Computed values

We ran rev-vdW-DF2 on solid Sn(C6H12NS2)2(C4H9)2 (C6H12NS2 has SMILES CCCCN(C)C(=S)[S-], C4H9 has SMILES [CH2-]CCC) (molecular crystal, space group C2/c, Z = 2 in the primitive cell) (remark: this method missed its lab check on differences between like compounds; probably too high, as the crystal has no thermal expansion or disorder) and found that its molar entropy of sublimation at T = 298 K and p = 1 bar is 305 J/(mol K).